Within PBEsol, rhombohedral CoAg₂Al (R3̄m, #166) is found to have a net moment of 0.43 μB per atom.

Within GFN1-xTB (tight binding), rhombohedral Sn₅Ge₆Si₃ (R3m, #160) (remark: without LO-TO splitting) is found to have a top optical phonon of 365 cm⁻¹.